We ran hybrid DFT (HSE06) on Cu on C's site in C (Fd-3m) (charge -2, spin 1/2, about Cs symmetry, nucleus: C with 4 C at 1.52 to 1.55 Å, 3.88 Å from the atom with the most spin) and found that its smallest-magnitude principal value of the ¹³C hyperfine tensor is 7.38 MHz, its intermediate-magnitude principal value of the ¹³C hyperfine tensor is 7.53 MHz, its ¹³C hyperfine tensor eigenvalue with the largest absolute value is 10.4 MHz and its core-polarization contribution to the ¹³C isotropic hyperfine coupling constant is -0.68 MHz.
When interstitial Ta in 4H-SiC (P63mc) (4H polytype, charge 0, spin 1/2, about C3v symmetry, nucleus: C with 4 Si at 1.87 to 1.89 Å, 5.03 Å from the atom with the most spin, mean of 3 alike) is calculated with hybrid DFT (HSE06), the smallest-magnitude principal value of the ¹³C hyperfine tensor is 11.0 MHz, the intermediate-magnitude principal value of the ¹³C hyperfine tensor is 11.1 MHz, the ¹³C hyperfine tensor eigenvalue with the largest absolute value is 12.7 MHz and the core-polarization contribution to the ¹³C isotropic hyperfine coupling constant is -0.23 MHz.